DFT results

Compound; Space group; System; Method; Remark; Result
the reaction TiF4(g) + 4/3 Si3H8(g) → TiSi2(s) + 2 SiF2(g) + 16/3 H2(g); -; -; rev-vdW-DF2; this method missed its lab check, putting depositions too far uphill; "ΔE_elec of reaction 1.22 eV; reaction free energy at 200 °C with each gas at 1 bar -1.69 eV; reaction free energy at 300 °C with each gas at 1 bar -2.23 eV; reaction free energy at 400 °C with each gas at 1 bar -2.78 eV"
gas-phase DEA reaction IrCl(CO)3 + e⁻ → Ir(CO)3⁻ + Cl; -; -; B2GP-PLYP-D3(BJ)//ωB97X-D3(BJ); not checked against measurements; thermochemical reaction threshold ΔE(0 K) 1.20 eV
Hf0.5Zr0.5O2:Y (Pca2₁, 6.25% cation-site substitution, 1.56% of O sites vacant for charge balance); -; zero stress, one Hf15Zr15Y2O63 SQS supercell, coherent switching, oxygen moving across the cation planes, Pbcm pathway; DFT-LDA; "the same calculation in r2SCAN+rVV10 missed its lab check; real films switch at far lower fields"; "intrinsic switching field from the maximum slope of the energy path, forward 18.1 MV/cm; Ec (intrinsic, max. path slope, backward) 16.7 MV/cm"
an antiparallel bilayer of PtS2 sliding from AbC AcB to AbC BaC stacking; -; under a vertical pressure of 4 GPa, sites lettered from the bottom, anions in capitals; r2SCAN+rVV10; this method missed its lab check; FK-model width of a shear domain boundary 2.12 nm
the first transition state in the aqueous cleavage of the Al-O bond of Al(OH)2(H2O)-OAl(OH)2(H2O) (a cluster model of Al2O3) by acetic acid; -; "3 further explicit waters, etchant at 1 mol/L, a path on which the metal first binds the new group; at this point: Al-O forms and H transfer"; ωB97M-V/SMD//B3LYP-D4; -; "Wiberg bond order between the central Al and the leaving O 0.58; central Al atomic charge (IAO) 1.49 e; intrinsic atomic orbital (IAO) charge of the departing oxygen -1.08 e; WBI(Al–O, forming) 0.16"
N at the coincidence interface of Ir(111) with β-Si3N4(0001); -; substituting on the most open Ir site, one solute atom per 1.60 nm², matched at 25:3 surface cells, rotated by 30°, Si3N4 strained by 3.2% and 3.2%; r2SCAN meta-GGA; "not checked against measurements; an idealized interface, with no sites tried inside the Si3N4; the solute relaxes over 1 Å off that site"; solute trapping energy relative to an interstitial site in bulk Ir, negative if trapped -0.86 eV
amorphous InGaZnO4 with 6.9 OH per nm²; -; "reaction O-H* + O-SiH2Cl* → (O)2SiH2* + HCl (later ligand exchange; following O-H* + SiH2Cl2 → O-SiH2Cl* + HCl; the grafted Si is bonded to one O of the surface), 1.16 nm² cell"; transition-state theory on RPBE//r2SCAN+rVV10; "r2SCAN+rVV10 missed its lab check on barriers; may be largely strain; one patch of a glass that a learned potential made"; "common logarithm of the reaction rate constant over the barrier (s⁻¹) at T = 100 °C -1.5; common logarithm of the reaction rate constant over the barrier (s⁻¹) at T = 200 °C 1.2; common logarithm of the reaction rate constant over the barrier (s⁻¹) at T = 300 °C 2.9; common logarithm of the reaction rate constant over the barrier (s⁻¹) at T = 400 °C 4.1"
SiCl3(ads) → SiCl2(ads) + Cl(ads) on Si-terminated NbSi2(10-12); -; -; r2SCAN+rVV10//rev-vdW-DF2; not checked against measurements; reaction energy E_rxn, non-interacting separate adsorbates -0.50 eV
gaseous HfCp(NH2)2; -; name: diamido(cyclopentadienyl)hafnium; ωB97M-V//ωB97X-D3(BJ); -; positive-ion energy change on relaxing from the neutral's geometry -0.32 eV
W in place of one Rh atom 4.3 Å below the Rh(111) surface; -; -; rev-vdW-DF2; this method missed its lab check on pure metals; energy to replace one rhodium atom with tungsten using the elemental solids as reservoirs -1.11 eV
erbium-doped GaN, hexagonal BN-like polymorph with planarity enforced, 8.33% cation-site doping; -; unstressed, disorder represented by a single Ga44Er4N48 quasirandom cell; r2SCAN+rVV10; -; "average AIM (Bader) charge of Ga 1.69 e; average AIM (Bader) charge of Er 1.94 e; average AIM (Bader) charge of N -1.71 e"
Co native oxide surface model: wurtzite CoO(0001), 5.7 OH/nm², all bridging; -; "reaction C5H7O2* + H2O → Hacac + OH* at a full inhibitor layer of acetylacetone (enol) (bound by Hacac + OH* → C5H7O2* + H2O; 2.8 per nm²), lateral cell area: 1.40 nm²"; optB88-vdW//r2SCAN+rVV10; "r2SCAN+rVV10 missed its lab check on layers' densities and losses; a higher saddle may lie on the way; a lower path may exist; includes a rearrangement of the surface; the saddle may be that of another motion; this method nearly closes the oxide's gap"; activation barrier from the adsorbed state 1.60 eV
aluminum nitride AlN; -; P_Al center, charge +2, atom: Al with 4 N at 1.86 to 2.01 Å, 3.1 Å from the defect; r2SCAN meta-GGA; -; "net Bader charge on Al in the ground state 2.40 e; change in Al Bader charge relative to the perfect crystal 0.00 e"
Ge-substituted TaSi2(10-12) (Si-terminated, one Si → Ge, site depth 0.4 Å); -; -; rev-vdW-DF2; this method missed its lab check on pure metals; "energy to replace one silicon atom with germanium using the elemental solids as reservoirs -0.19 eV; energy of the impurity at this site relative to the same kind of site 4.2 Å deep (negative means more stable here) -0.65 eV"
dissociation of adsorbed CH3N into CH3* and N* on Si-terminated t-MoSi2(112) (tetragonal); -; -; r2SCAN+rVV10//rev-vdW-DF2; the same calculation in rev-vdW-DF2 missed its lab check; reaction barrier measured from the adsorbed reactant 2.15 eV
GeCl4···N2H4 precursor complex on the gas-phase protolysis pathway to GeCl3NHNH2 + HCl; -; singlet state; r2SCAN-D4//ωB97X-D3(BJ); not checked against measurements; H(298 K) − ΣH(free reactants, 298 K) -45.5 kJ mol⁻¹
ML PtS2 atop polar ML α-In2Se3; -; PtS2 (2×2) rotated 30° on the six-coordinate face of the polar monolayer (√3×√3), the latter strained to match and polarized away from the interface; optB86b-vdW; not checked against measurements; "energy of the valence band top measured from the vacuum level above -6.322 eV; CB edge position vs. top vacuum level -5.714 eV"
amorphous SiO2 with 2.1 OSiMe3 and 2.1 OH per nm²; -; "surface C atom (bonded to 3 H, and to O of the adsorbate; 1.9 Å below the adsorbate-free surface's top heavy atom) beside reacted RuO4 (turned into CH3O4Ru (with CH3 from the slab, on Si)), adsorption density 0.69 nm⁻²"; HSE06 ΔSCF on r2SCAN+rVV10 geometries; "its lab check passed, but had no case like this; one small patch, and a learned potential made the glass; the surface is metastable, as it has a lower form; other products may be lower"; EB(C 1s) (adsorbate-free surface E_vac = 0, calibrated to one experimental line) 290.68 eV
β-Si3N4(0001) (6.0 NH2/nm², 6.0 NH/nm²); -; "surface N atom (bonded to 2 H and Si, and to In of the adsorbate; donating an H bond to N; level with the adsorbate-free surface's top heavy atom; one of 2 alike) beside the adsorbed product of the step N-InMe2* + NH3 → N-InMe(NH2)* + CH4 (earlier: InMe3 binds at N-H and loses Me as CH4), adsorption density 0.67 nm⁻²"; HSE06 ΔSCF on r2SCAN+rVV10 geometries; "its lab check passed, but had no case like this; the product may have lower forms"; "EB(N 1s) (adsorbate-free surface E_vac = 0, calibrated to one experimental line) 402.75 eV; binding energy offset of the nitrogen 1s photoemission peak from the substrate's own peak 2.31 eV"
aqueous Si–Ge cleavage reaction between OH⁻ and Si(OSiH3)(GeH3)2-GeH3 (a molecular model of SiGe with a native oxide overlayer); -; with 3 extra explicit water molecules and 1 M etchant, via an associative route; ωB97M-V/C-PCM//B3LYP-D4; "this method missed its lab check; the change with temperature is unreliable; rough, as its top isn't a saddle; ωB97M-V's barriers for Ge and SiGe are far above those from measured etch rates"; log10 of the Eyring rate constant per bond (s⁻¹) at 80 °C and 1 M etchant 4.8
aqueous reaction HF + C6H15FSi4 (SMILES F[Si]12C[SiH]3C[SiH](C[SiH](C3)C1)C2) → C6H16F2Si4 (SMILES C[SiH]1C[SiH]2C[SiH](C1)C[Si](F)(F)C2); -; in pure water, 1 M undissociated molecules, continuum solvation only; r2SCAN-D4/SMD//B3LYP-D4; "checked against only a few measurements; the continuum hydrates HF too weakly"; reaction free energy at 25 °C -104.1 kJ mol⁻¹
ruthenium silicide Ru2Si; Pnma; freestanding 0.62-nm-thick (001)-oriented thin film, 10 atomic layers thick, terminated on each side by Si 0.24 Å above the next Ru plane before relaxation, current in the [100] direction at 300 K; PBEsol + non-self-consistent spin-orbit coupling on rescaled r2SCAN geometries; not checked against measurements; "ballistic conductance per unit width at E − EF = -0.2 eV 4.26 G₀/nm; ballistic conductance per unit width at E − EF = -0.1 eV 4.20 G₀/nm; ballistic conductance per unit width at E − EF = +0.1 eV 5.91 G₀/nm; ballistic conductance per unit width at E − EF = +0.2 eV 5.89 G₀/nm"
ZrO2:Zn (Pca2₁, 6.25% cation-site substitution, 3.12% of O sites vacant for charge balance); -; stress-free boundary conditions, one quasirandom Zr30Zn2O62 simulation cell, whole-cell polarization switching that swaps polar and spacer layers; r2SCAN meta-GGA; not checked against measurements; "ferroelectric switching barrier 24.9 meV per formula unit; energy of the switched state referenced to the as-built state, dopants staying on the same sites 21.7 meV per formula unit; Ps along c (ΔP/2) 40.2 μC/cm²"
amorphous Ga-Zn oxide (Ga:Zn = 1:2); -; "O atom (of those within 4 Å) whose 1s level changes most at an O vacancy holding one H (charge -1; with two electrons trapped on metals)"; r2SCAN meta-GGA; "such values missed their lab check; a learned potential made the glass; some sites may ionize in a larger cell; some sites include a lasting rearrangement of the glass; most sites are probably less stable than at charge +1"; "mean magnitude of the ¹⁷O quadrupolar coupling constant C_Q over 5 sites 3.66 MHz; minimum absolute nuclear quadrupole coupling constant C_Q of oxygen-17 among 5 sites 2.52 MHz; ¹⁷O C_Q magnitude (max of 5 sites) 5.71 MHz; variability (1 SD) in the magnitude of the ¹⁷O QCC (C_Q) across 5 sites 1.35 MHz"